DFT results

PBEsol predicts that Cd₂SiTe₄ [I4̄2m] (on the lattice of Mg2SiTe4) has a static dielectric constant of 11.7.